Relaxed structures from a DFT study of P on B's site at the B core of the 30° Shockley partial in BP (F-43m)

They can include metastable forms and reference structures, such as a clean host or a free molecule. Learned potentials proposed many of the starting structures, and made any amorphous part.

The defect in the perfect supercell (B287P289, charge +1, net moment 1 μB), relaxed in r2SCAN:
576
Lattice="16.6672 -15.714 0 16.6672 15.714 0 0 0 12.8304" pbc="T T T"
P 16.669 -13.748 0
B 18.52 -13.096 0
P 12.964 -11.128 0
P 18.517 -11.132 0
B 14.816 -10.475 0
B 20.369 -10.479 0.001
P 9.26 -8.51 0
P 14.814 -8.511 0
P 20.364 -8.515 0.002
B 11.112 -7.857 0
B 16.666 -7.857 0
B 22.216 -7.862 0.004
P 11.111 -5.893 0
P 16.663 -5.893 0
P 22.194 -5.896 0.01
B 7.409 -5.238 0
B 12.963 -5.239 0
B 18.514 -5.237 0.001
B 24.04 -5.23 0.03
P 7.409 -3.274 0
P 12.963 -3.275 0
P 18.515 -3.273 0
P 24.063 -3.266 0.003
P 29.641 -3.266 0.006
B 3.707 -2.619 0
B 9.26 -2.621 0
B 14.814 -2.62 0
B 20.366 -2.617 0.001
B 25.907 -2.59 0.03
P 3.705 -0.655 0
P 9.26 -0.657 0
P 14.815 -0.657 0
P 20.368 -0.653 0
P 25.92 -0.626 0.009
P 31.488 -0.65 0.002
B 0.005 0.002 0
B 5.557 -0.002 0
B 11.112 -0.003 0
B 16.666 -0.001 0
B 22.219 0.003 0.001
B 27.781 0.008 0.004
P 5.555 1.961 0
P 11.112 1.96 0
P 16.668 1.963 0
P 22.221 1.967 0
P 27.78 1.972 0.001
B 7.408 2.614 0
B 12.964 2.613 0
B 18.519 2.619 0
B 24.072 2.623 0.001
B 29.633 2.623 0.001
P 7.405 4.576 0.002
P 12.967 4.576 0.001
P 18.52 4.583 0
P 24.074 4.587 0
B 9.259 5.228 0.001
B 14.818 5.234 0
B 20.371 5.239 0
B 25.926 5.24 0
P 9.255 7.19 0.006
P 14.822 7.197 0.001
P 20.373 7.203 0
B 11.118 7.812 0.01
B 16.672 7.856 0
B 22.224 7.858 0
P 16.676 9.82 0.001
P 22.225 9.822 0
B 13.008 10.484 0.01
B 18.525 10.477 0
P 18.523 12.44 0
B 14.824 13.099 0.001
P 11.22 9.745 0.178
B 15.743 -13.094 1.604
P 15.741 -11.13 1.604
P 21.295 -11.133 1.605
B 12.037 -10.474 1.604
B 17.592 -10.476 1.604
P 12.037 -8.511 1.604
P 17.59 -8.513 1.605
P 23.144 -8.516 1.607
B 8.334 -7.856 1.604
B 13.889 -7.857 1.604
B 19.441 -7.858 1.606
P 8.335 -5.892 1.603
P 13.888 -5.893 1.604
P 19.434 -5.893 1.607
P 24.993 -5.897 1.612
B 10.186 -5.239 1.604
B 15.739 -5.238 1.604
B 21.28 -5.236 1.613
B 26.841 -5.23 1.64
P 4.632 -3.274 1.604
P 10.186 -3.275 1.604
P 15.739 -3.275 1.604
P 21.289 -3.271 1.606
P 26.855 -3.265 1.612
B 6.483 -2.62 1.604
B 12.037 -2.621 1.604
B 17.59 -2.619 1.604
B 23.142 -2.614 1.608
B 28.708 -2.613 1.607
P 0.93 -0.653 1.604
P 6.483 -0.656 1.604
P 12.038 -0.657 1.604
P 17.591 -0.655 1.604
P 23.144 -0.649 1.606
P 28.707 -0.648 1.606
B 2.781 0 1.604
B 8.334 -0.003 1.604
B 13.889 -0.003 1.604
B 19.442 0.001 1.604
B 24.993 0.014 1.613
B 30.559 0.003 1.605
P 2.779 1.964 1.604
P 8.334 1.96 1.605
P 13.89 1.96 1.604
P 19.444 1.965 1.604
P 24.998 1.975 1.607
P 30.558 1.967 1.604
B 4.63 2.617 1.604
B 10.186 2.613 1.604
B 15.742 2.617 1.604
B 21.295 2.621 1.604
B 26.852 2.623 1.605
P 10.186 4.576 1.606
P 15.744 4.58 1.604
P 21.297 4.585 1.604
P 26.852 4.587 1.604
B 6.48 5.234 1.605
B 12.041 5.22 1.609
B 17.595 5.237 1.604
B 23.148 5.24 1.604
P 12.049 7.181 1.62
P 17.597 7.201 1.604
P 23.15 7.204 1.604
B 8.329 7.852 1.608
B 13.897 7.852 1.605
B 19.448 7.857 1.604
P 13.914 9.818 1.619
P 19.45 9.821 1.604
B 15.76 10.478 1.608
B 21.3 10.476 1.604
P 15.748 12.443 1.606
B 17.599 13.097 1.604
P 16.668 -13.749 3.208
B 18.52 -13.095 3.208
P 12.963 -11.129 3.208
P 18.518 -11.131 3.208
B 14.815 -10.476 3.208
B 20.37 -10.477 3.208
P 9.26 -8.51 3.208
P 14.814 -8.512 3.208
P 20.367 -8.513 3.208
B 11.111 -7.856 3.208
B 16.665 -7.857 3.208
B 22.219 -7.858 3.209
P 11.111 -5.893 3.208
P 16.662 -5.893 3.209
P 22.215 -5.894 3.21
B 7.41 -5.238 3.207
B 12.962 -5.239 3.208
B 18.512 -5.238 3.21
B 24.067 -5.236 3.211
P 7.409 -3.274 3.208
P 12.963 -3.275 3.208
P 18.515 -3.274 3.208
P 24.071 -3.271 3.209
P 29.635 -3.271 3.21
B 3.707 -2.619 3.208
B 9.261 -2.621 3.208
B 14.814 -2.621 3.208
B 20.366 -2.617 3.209
B 25.922 -2.613 3.211
P 3.706 -0.655 3.208
P 9.26 -0.657 3.208
P 14.815 -0.657 3.207
P 20.367 -0.653 3.208
P 31.485 -0.652 3.208
P 25.925 -0.648 3.209
B 0.003 0.001 3.208
B 5.557 -0.001 3.208
B 11.112 -0.003 3.208
B 16.666 -0.001 3.208
B 22.219 0.003 3.209
B 27.778 0.004 3.209
P 5.556 1.962 3.208
P 11.112 1.96 3.208
P 16.668 1.963 3.207
P 22.221 1.968 3.208
P 27.779 1.968 3.208
B 7.408 2.616 3.208
B 12.965 2.611 3.209
B 18.518 2.619 3.207
B 24.072 2.625 3.209
B 29.631 2.621 3.208
P 7.407 4.58 3.208
P 12.968 4.573 3.211
P 18.52 4.583 3.207
P 24.074 4.588 3.208
B 9.259 5.233 3.208
B 14.818 5.234 3.208
B 20.372 5.239 3.207
B 25.926 5.24 3.208
P 9.258 7.197 3.211
P 14.822 7.198 3.21
P 20.373 7.203 3.207
B 11.11 7.851 3.211
B 16.672 7.856 3.208
B 22.224 7.858 3.207
P 11.117 9.817 3.225
P 16.679 9.82 3.211
P 22.226 9.822 3.207
B 12.969 10.479 3.211
B 18.527 10.477 3.209
P 18.524 12.441 3.208
B 14.819 13.097 3.208
B 15.742 -13.094 4.811
P 15.741 -11.13 4.811
P 21.296 -11.132 4.811
B 12.037 -10.475 4.811
B 17.593 -10.476 4.811
P 12.037 -8.511 4.811
P 17.591 -8.512 4.811
P 23.146 -8.514 4.811
B 8.334 -7.856 4.811
B 13.888 -7.857 4.811
B 19.442 -7.857 4.811
P 8.335 -5.892 4.811
P 13.887 -5.893 4.811
P 19.439 -5.893 4.811
P 24.997 -5.895 4.811
B 10.186 -5.239 4.811
B 15.737 -5.239 4.811
B 21.291 -5.236 4.811
B 26.846 -5.233 4.811
P 4.633 -3.274 4.811
P 10.186 -3.275 4.811
P 15.739 -3.275 4.811
P 21.293 -3.272 4.811
P 26.853 -3.269 4.811
B 6.484 -2.62 4.811
B 12.037 -2.621 4.811
B 17.59 -2.619 4.811
B 23.144 -2.616 4.811
B 28.705 -2.615 4.811
P 0.929 -0.654 4.811
P 6.483 -0.656 4.811
P 12.038 -0.658 4.811
P 17.591 -0.655 4.811
P 23.146 -0.652 4.811
P 28.705 -0.651 4.811
B 2.78 0 4.811
B 8.335 -0.002 4.811
B 13.89 -0.005 4.811
B 19.442 0.002 4.811
B 24.997 0.005 4.811
B 30.558 0.002 4.811
P 2.779 1.964 4.811
P 8.334 1.961 4.811
P 13.892 1.958 4.811
P 19.444 1.965 4.811
P 24.999 1.969 4.811
P 30.557 1.966 4.811
B 4.63 2.618 4.811
B 10.186 2.615 4.811
B 15.742 2.616 4.811
B 21.295 2.621 4.811
B 26.852 2.622 4.811
P 10.186 4.578 4.811
P 15.745 4.58 4.811
P 21.297 4.585 4.811
P 26.852 4.586 4.811
B 6.481 5.236 4.811
B 12.039 5.231 4.811
B 17.595 5.237 4.811
B 23.148 5.242 4.811
P 12.041 7.195 4.811
P 17.598 7.201 4.811
P 23.149 7.205 4.811
B 8.33 7.855 4.811
B 13.892 7.855 4.811
B 19.449 7.857 4.811
P 13.897 9.821 4.811
P 19.453 9.821 4.811
B 15.748 10.477 4.811
B 21.302 10.476 4.811
P 15.746 12.441 4.811
B 17.597 13.096 4.811
P 16.668 -13.749 6.415
B 18.52 -13.095 6.415
P 12.963 -11.129 6.415
P 18.518 -11.131 6.415
B 14.815 -10.476 6.415
B 20.37 -10.477 6.415
P 9.26 -8.51 6.415
P 14.814 -8.512 6.415
P 20.367 -8.513 6.415
B 11.111 -7.856 6.415
B 16.665 -7.857 6.415
B 22.219 -7.858 6.414
P 11.111 -5.893 6.415
P 16.662 -5.893 6.414
P 22.216 -5.894 6.413
B 7.41 -5.238 6.415
B 12.962 -5.239 6.415
B 18.512 -5.238 6.413
B 24.068 -5.236 6.411
P 7.409 -3.274 6.415
P 12.963 -3.275 6.415
P 18.515 -3.274 6.415
P 24.071 -3.271 6.414
P 29.635 -3.27 6.412
B 3.707 -2.619 6.415
B 9.261 -2.621 6.415
B 14.814 -2.621 6.415
B 20.366 -2.617 6.413
B 25.922 -2.613 6.411
P 3.706 -0.655 6.415
P 9.26 -0.657 6.415
P 14.815 -0.657 6.415
P 20.367 -0.653 6.414
P 31.485 -0.652 6.414
P 25.925 -0.648 6.413
B 0.003 0.001 6.415
B 5.557 -0.001 6.415
B 11.112 -0.003 6.415
B 16.666 -0.001 6.415
B 22.219 0.003 6.413
B 27.778 0.004 6.414
P 5.556 1.962 6.415
P 11.112 1.96 6.415
P 16.668 1.963 6.415
P 22.221 1.968 6.414
P 27.779 1.968 6.414
B 7.408 2.616 6.415
B 12.965 2.612 6.414
B 18.519 2.619 6.415
B 24.072 2.625 6.413
B 29.631 2.621 6.415
P 7.407 4.58 6.415
P 12.968 4.573 6.412
P 18.52 4.583 6.415
P 24.074 4.588 6.414
B 9.259 5.233 6.415
B 14.818 5.234 6.414
B 20.372 5.239 6.415
B 25.926 5.24 6.415
P 9.258 7.197 6.412
P 14.822 7.198 6.412
P 20.373 7.203 6.415
B 11.11 7.851 6.412
B 16.672 7.856 6.414
B 22.224 7.858 6.415
P 11.117 9.817 6.397
P 16.679 9.82 6.411
P 22.226 9.822 6.415
B 12.969 10.479 6.412
B 18.527 10.477 6.413
P 18.524 12.441 6.414
B 14.819 13.097 6.414
B 15.743 -13.094 8.018
P 15.741 -11.13 8.019
P 21.295 -11.133 8.018
B 12.037 -10.474 8.018
B 17.592 -10.476 8.018
P 12.037 -8.511 8.019
P 17.59 -8.513 8.018
P 23.144 -8.516 8.016
B 8.334 -7.856 8.019
B 13.889 -7.857 8.019
B 19.441 -7.858 8.017
P 8.335 -5.892 8.019
P 13.888 -5.893 8.019
P 19.434 -5.893 8.015
P 24.993 -5.897 8.011
B 10.186 -5.239 8.019
B 15.739 -5.239 8.019
B 21.281 -5.235 8.009
B 26.841 -5.229 7.982
P 4.632 -3.274 8.019
P 10.186 -3.275 8.019
P 15.739 -3.275 8.019
P 21.289 -3.271 8.017
P 26.855 -3.265 8.01
B 6.483 -2.62 8.019
B 12.037 -2.621 8.019
B 17.59 -2.619 8.018
B 23.142 -2.614 8.014
B 28.708 -2.614 8.015
P 0.93 -0.653 8.018
P 6.483 -0.656 8.019
P 12.038 -0.657 8.019
P 17.591 -0.655 8.019
P 23.144 -0.649 8.017
P 28.707 -0.648 8.016
B 2.781 0 8.018
B 8.334 -0.003 8.019
B 13.889 -0.003 8.019
B 19.443 0.001 8.018
B 24.993 0.014 8.009
B 30.559 0.003 8.018
P 2.779 1.964 8.019
P 8.334 1.96 8.018
P 13.891 1.96 8.019
P 19.444 1.965 8.019
P 24.998 1.975 8.015
P 30.558 1.967 8.018
B 4.63 2.617 8.019
B 10.186 2.613 8.019
B 15.742 2.617 8.019
B 21.295 2.621 8.018
B 26.852 2.623 8.017
P 10.186 4.576 8.016
P 15.744 4.58 8.018
P 21.297 4.585 8.019
P 26.852 4.587 8.018
B 6.48 5.234 8.018
B 12.041 5.22 8.014
B 17.595 5.237 8.019
B 23.148 5.24 8.018
P 12.049 7.181 8.003
P 17.597 7.201 8.018
P 23.15 7.204 8.019
B 8.329 7.852 8.015
B 13.897 7.852 8.017
B 19.448 7.857 8.019
P 13.914 9.818 8.003
P 19.45 9.821 8.018
B 15.76 10.478 8.014
B 21.3 10.476 8.019
P 15.749 12.442 8.016
B 17.599 13.097 8.018
P 11.22 9.746 9.443
P 16.669 -13.748 9.622
B 18.52 -13.096 9.622
P 12.964 -11.128 9.622
P 18.517 -11.132 9.622
B 14.816 -10.475 9.623
B 20.369 -10.479 9.622
P 9.26 -8.51 9.623
P 14.814 -8.511 9.623
P 20.364 -8.515 9.621
B 11.112 -7.857 9.623
B 16.666 -7.857 9.623
B 22.216 -7.862 9.619
P 11.111 -5.893 9.623
P 16.663 -5.893 9.623
P 22.194 -5.896 9.613
B 7.409 -5.238 9.623
B 12.963 -5.239 9.623
B 18.514 -5.237 9.622
B 24.04 -5.23 9.592
P 7.409 -3.274 9.623
P 12.963 -3.275 9.623
P 18.515 -3.273 9.622
P 24.063 -3.266 9.62
P 29.641 -3.266 9.616
B 3.707 -2.619 9.623
B 9.26 -2.621 9.623
B 14.814 -2.62 9.623
B 20.366 -2.617 9.622
B 25.907 -2.589 9.592
P 3.705 -0.655 9.623
P 9.26 -0.657 9.623
P 14.815 -0.657 9.623
P 20.368 -0.653 9.622
P 25.92 -0.626 9.613
P 31.488 -0.649 9.621
B 0.004 0.002 9.622
B 5.557 -0.002 9.623
B 11.112 -0.003 9.623
B 16.666 -0.001 9.623
B 22.219 0.003 9.622
B 27.781 0.008 9.618
P 5.555 1.961 9.623
P 11.112 1.96 9.623
P 16.668 1.963 9.623
P 22.221 1.967 9.622
P 27.78 1.972 9.621
B 7.408 2.614 9.622
B 12.964 2.613 9.623
B 18.519 2.619 9.623
B 24.072 2.623 9.622
B 29.633 2.623 9.622
P 7.404 4.576 9.621
P 12.967 4.576 9.622
P 18.52 4.583 9.623
P 24.074 4.587 9.622
B 9.259 5.228 9.622
B 14.818 5.234 9.623
B 20.371 5.239 9.623
B 25.926 5.24 9.622
P 9.255 7.19 9.616
P 14.822 7.197 9.621
P 20.373 7.203 9.623
B 11.118 7.813 9.612
B 16.672 7.856 9.623
B 22.224 7.858 9.623
P 16.676 9.82 9.621
P 22.225 9.822 9.623
B 13.008 10.484 9.612
B 18.525 10.477 9.623
P 18.523 12.441 9.622
B 14.825 13.099 9.621
B 15.745 -13.091 11.226
P 15.742 -11.128 11.226
P 21.29 -11.139 11.227
B 12.038 -10.475 11.226
B 17.594 -10.475 11.227
P 12.037 -8.511 11.226
P 17.591 -8.512 11.227
P 23.127 -8.533 11.227
B 8.334 -7.856 11.226
B 13.889 -7.857 11.227
B 19.442 -7.857 11.227
P 24.781 -5.97 11.227
P 8.335 -5.893 11.226
P 13.888 -5.893 11.227
P 19.436 -5.893 11.227
B 10.186 -5.239 11.227
B 15.739 -5.238 11.227
B 21.287 -5.235 11.227
P 26.849 -5.236 11.226
P 4.632 -3.274 11.226
P 10.186 -3.275 11.227
P 15.739 -3.275 11.227
P 21.289 -3.271 11.226
P 26.853 -3.044 11.226
B 6.483 -2.62 11.226
B 12.037 -2.621 11.227
B 17.591 -2.619 11.227
B 23.141 -2.614 11.226
B 28.741 -2.59 11.226
P 0.929 -0.654 11.226
P 6.483 -0.656 11.227
P 12.038 -0.657 11.227
P 17.591 -0.655 11.226
P 23.143 -0.648 11.226
P 28.717 -0.627 11.226
B 2.779 -0.001 11.226
B 8.334 -0.003 11.227
B 13.889 -0.003 11.227
B 19.443 0.001 11.226
B 24.994 0.008 11.226
B 30.57 0.013 11.226
P 2.777 1.962 11.227
P 8.334 1.96 11.227
P 13.891 1.96 11.227
P 19.444 1.965 11.226
P 24.998 1.973 11.226
P 30.561 1.974 11.226
B 4.628 2.614 11.227
B 10.186 2.614 11.227
B 15.742 2.616 11.226
B 21.296 2.621 11.226
B 26.852 2.622 11.226
P 10.186 4.577 11.227
P 15.744 4.58 11.226
P 21.297 4.585 11.226
P 26.853 4.587 11.226
B 6.474 5.221 11.227
B 12.04 5.228 11.227
B 17.595 5.237 11.226
B 23.148 5.24 11.226
P 12.047 7.19 11.226
P 17.597 7.201 11.226
P 23.15 7.204 11.226
B 8.318 7.812 11.227
B 13.896 7.852 11.226
B 19.448 7.857 11.226
P 13.905 9.816 11.226
P 19.45 9.821 11.226
B 15.752 10.477 11.226
B 21.3 10.476 11.226
P 15.747 12.441 11.226
B 17.598 13.096 11.226
